Crystal & Theory & Remark & Work of separation [J m-2] \\
\hline
NbO(100) grown on NdOCl(001) & r²SCAN+rVV10 & this method failed a lab check: work of separation & 0.63 \\